DFT results

BiSbSe3, atomically thin sheet, biaxially strained in plane by +2.4% by HSE03 => calculated band-gap energy 0.80 eV
AlPd4RuI2, atomically thin sheet, biaxially strained in plane by +3% by PBE => calculated band-gap energy 0.00 eV